DFT results

rev-vdW-DF2 + harmonic transition-state theory predicts that inward diffusion of Si at the Nb(110) surface (1.6 Si atoms/nm², from its most stable site on the surface to that 2.15 to 4.3 Å deep) (remark: not checked against measurements; a lower route may have been missed; the saddle leads to a state with a displaced host atom) has a lg(k/s⁻¹) at 200 °C of -25.3, a lg(k/s⁻¹) at 300 °C of -18.7 and a lg(k/s⁻¹) at 400 °C of -14.1.
rev-vdW-DF2 + harmonic transition-state theory gives inward diffusion of B at the Si-terminated tetragonal WSi2(112) surface (1.2 B atoms/nm², from its most stable site up to 2.15 Å deep to that 2.15 to 4.3 Å deep) (remark: not checked against measurements; a lower route may have been missed; the saddle leads to a state with a displaced host atom) a lg(k/s⁻¹) at 200 °C of -0.2, a lg(k/s⁻¹) at 300 °C of 2.1 and a lg(k/s⁻¹) at 400 °C of 3.7.
RPBE + harmonic transition-state theory on rescaled rev-vdW-DF2 geometries and vibrations predicts that inward migration of B at the mixed Si/Ti-terminated (131) surface of C54-TiSi2 (lattice labelled with a < b < c, θ = 1.4 B atoms nm⁻², penetration from the preferred surface site to the preferred site no more than 2.15 Å deep) (remark: not checked against measurements; a lower minimum on the outer side makes the barrier from there higher; the saddle leads to a state with a displaced host atom) has a lg(k/s⁻¹) at 200 °C of 8.6, a lg(k/s⁻¹) at 300 °C of 9.4 and a lg(k/s⁻¹) at 400 °C of 9.9.
rev-vdW-DF2 + harmonic transition-state theory gives outward diffusion of O at the Si-terminated ZrSi2(021) surface (axes c < a < b, 1.6 O atoms/nm², from its most stable site up to 2.58 Å deep to that on the surface) (remark: not checked against measurements; a lower route may have been missed) a lg(k/s⁻¹) at 200 °C of 3.6, a lg(k/s⁻¹) at 300 °C of 5.2 and a lg(k/s⁻¹) at 400 °C of 6.4.
RPBE + harmonic transition-state theory on rescaled rev-vdW-DF2 geometries and vibrations predicts that diffusion of subsurface N toward the stepped Ru(10-15) surface (N areal density 1.0 nm⁻², from the energetically preferred site 2.15–4.3 Å below the surface to that in the top 2.15 Å) (remark: the same calculation in rev-vdW-DF2 missed its lab check) has a lg(k/s⁻¹) at 200 °C of 2.2, a lg(k/s⁻¹) at 300 °C of 4.1 and a lg(k/s⁻¹) at 400 °C of 5.4.
BEEF-vdW + harmonic transition-state theory on rescaled rev-vdW-DF2 geometries and vibrations predicts that inward diffusive transport of H at the mixed Si–Ti termination of Ti5Si3(0001) (H coverage 2.1 atoms/nm², from the most stable surface site to the most stable subsurface site up to 2.15 Å deep, tunneling neglected) (remark: not checked against measurements) has a lg(k/s⁻¹) at 200 °C of 4.5, a lg(k/s⁻¹) at 300 °C of 6.1 and a lg(k/s⁻¹) at 400 °C of 7.2.
rev-vdW-DF2 + harmonic transition-state theory gives outward hopping of O at the Si termination of IrSi(011) (b < a < c, O adlayer at 10.2 nm⁻² (8/cell), most weakly held adatom, most stable subsurface site (≤ 2.15 Å) to most stable surface site, coadsorbed atoms left on the surface) (remark: not checked against measurements; the layer reconstructs the surface, and other reconstructions may be lower; a whole plane shifted sideways, so it may depend on the slab's size; the highest saddle may be that of a move along the surface; the saddle leads to a state with a displaced host atom) a lg(k/s⁻¹) at 200 °C of -3.1, a lg(k/s⁻¹) at 300 °C of -0.2 and a lg(k/s⁻¹) at 400 °C of 1.7.
transition-state theory on r2SCAN+rVV10 gives the reaction B-O + HBr → B-Br + H-O of one molecule with one B-O bond in B/P co-doped amorphous silica (3 B and 2 P per 14 Si, Si28B6P4O75 supercell) (one typical scissile bond of 1.35 Å, first coordination shell of the attacked B: 3 O, of the leaving O: 1 B and 1 Si subtending 142°) (remark: not checked against measurements; the glass is a bond-switching model; may be several orders of magnitude too high; the highest of 2 saddles; no tunnelling or back reaction) a decadic logarithm of the rate coefficient in s⁻¹ for a molecule in the site neighbouring the bond at 25 °C of -14.9 and a log10 per-bond rate (s⁻¹, equilibrated with 1 bar of gas, 25 °C) of -21.8.
transition-state theory on r2SCAN+rVV10 predicts that the reaction Zn-O + HF → Zn-F + H-O of one molecule with one Zn-O bond in a-Zn2SiO4 (for one 1.95 Å Zn–O linkage taken as typical, its attacked Zn having 4 bonds to O and its outgoing O having 1 to Si and 2 to Zn, at 109° and 135° to the linkage) (remark: not checked against measurements; a learned potential made the glass; other bonds change too; may be several orders of magnitude too high; the search is unsure in glasses with a metal; includes the molecule's move from another atom, where it may react more easily; rough, as the saddle's unstable mode wasn't resolved; the attacked bond doesn't fully break; a higher saddle may lie on the way; no tunnelling or back reaction) has a decadic logarithm of the rate coefficient in s⁻¹ for a molecule in the site neighbouring the bond at 25 °C of -4.5.
rev-vdW-DF2 + harmonic transition-state theory gives inward diffusion of P at the Si-terminated TaSi2(10-12) surface (1.0 P atoms/nm², from its most stable site on the surface to that up to 2.15 Å deep) (remark: not checked against measurements; rough, as the saddle is mainly a motion of other atoms) a lg(k/s⁻¹) at 200 °C of -33.0, a lg(k/s⁻¹) at 300 °C of -25.0 and a lg(k/s⁻¹) at 400 °C of -19.4.